First-principles data

With mBEEF, we obtain for orthorhombic Sc2AlP (space group Cmcm) (remark: doubtful: it includes the strain energy of another functional's geometry) a ΔE_f of -1.00 eV/atom. With r²SCAN, we obtain for cubic MgYPdAg (space group F-43m) a ΔE_f of -0.54 eV/atom.